Crystal, System, Method, Remark, Result
SiH(NMe2)3 adsorbed on bare amorphous InGaZnO4, associative (non-dissociative) adsorption at 0.86 nm⁻², HSE06-D3//r2SCAN+rVV10, "not checked against measurements; one small patch, and a learned potential made the glass; at best metastable, as a reacted form is lower in r2SCAN+rVV10; a bond of the surface opens", binding energy to the surface (negative if bound) -2.80 eV
CH₃NC(CH₃)NCO/Cu(111), -, RPBE//rev-vdW-DF2, the same calculation in rev-vdW-DF2 missed its lab check, "ΔE_ads (negative for stable adsorption) 0.22 eV; E_f (vs. CH₄(g), NH₃(g), H₂O(g), H₂(g)) 7.43 eV"
"MoO₂Cl₂ on Si₀.₅Ge₀.₅(100)-(2×1):H, one H on every dimer atom", associative (non-dissociative) adsorption at 0.82 nm⁻², ωB97M-V//r2SCAN+rVV10, "not checked against measurements; one random arrangement of the alloy; at best metastable, as a reacted form is lower in r2SCAN+rVV10", binding energy to the surface (negative if bound) -0.52 eV
"EtOH adsorbed on Si(111), with one Cl on each top Si atom", associative (non-dissociative) adsorption at 0.87 nm⁻², RPBE-D3//r2SCAN+rVV10, not checked against measurements, binding energy to the surface (negative if bound) -0.23 eV
HCl adsorbed on amorphous HfO2 with 6.7 F per nm², "coverage 0.84 per nm², intact", r2SCAN+rVV10, "not checked against measurements; one small patch, and a learned potential made the glass; the surface is metastable, as it has a lower form; at best metastable, as a reacted form is lower in r2SCAN+rVV10", binding energy to the surface (negative if bound) -0.64 eV
SiPh(OMe)3 adsorbed on bare Co(0001), associative (non-dissociative) adsorption at 0.68 nm⁻², r2SCAN+rVV10, this method missed its lab check, binding energy to the surface (negative if bound) -2.85 eV
CH₂CHNH₂* on Al/Ni-terminated NiAl(110), -, RPBE//rev-vdW-DF2, the same calculation in rev-vdW-DF2 missed its lab check, "ΔE_ads (negative for stable adsorption) 0.04 eV; formation energy relative to CH₄(g), NH₃(g) and H₂(g) 3.07 eV"
"tricarbonyl(2,3-dimethylbutadiene)ruthenium adsorbed on α-cristobalite SiO2(101) with 2.4 OSiMe3 and 2.4 OH per nm²", associative (non-dissociative) adsorption at 0.61 nm⁻², RPBE-D3//r2SCAN+rVV10, "not checked against measurements; distant slab atoms move, so it may depend on the cell's size; one of several forms of this termination", binding energy to the surface (negative if bound) -0.62 eV